Computed values

The reaction O-H* + HfCpCl3 → O-HfCl3* + CpH (HfCpCl3 = trichloro(cyclopentadienyl)hafnium) at a full inhibitor layer of bis(dimethylamino)dimethylsilane (bound by SiMe2(NMe2)2 + H* → SiC4H12N* + C2H7N; 2.1 per nm²) on amorphous SiO2 with 4.1 OH per nm² (1.45 nm² cell, gas at 10 Pa) was studied in transition-state theory on ωB97M-V//r2SCAN+rVV10 (remark: not checked against measurements; an unconfirmed saddle; one patch of a glass that a learned potential made; the separated products may be too high; the slab has a lower form; with estimated vibrations), where its log10 of the net rate per site in s⁻¹, ignoring competing reactions (150 °C) equals -17.0, its log10 of the net rate per site in s⁻¹, ignoring competing reactions (250 °C) equals -14.3 and its log10 of the net rate per site in s⁻¹, ignoring competing reactions (350 °C) equals -12.4.

the first transition state for cleavage of the Si–Ge bond in the SiGe cluster model Si(SiH₃)₂(OH)-GeH₃ by OH⁻ in aqueous solution (3 further explicit waters, etchant at 1 mol/L, direct path with no adduct; at this point: Si-O forms and Si-Ge breaks) was studied in B3LYP-D4/C-PCM, where its Si-Ge distance (bond to the leaving group) equals 2.426 Å, its magnitude of the imaginary frequency equals 75 cm-1, its Si-O distance (forming bond) equals 2.555 Å and its angle between the forming bond and the bond to the leaving group equals 178 degrees.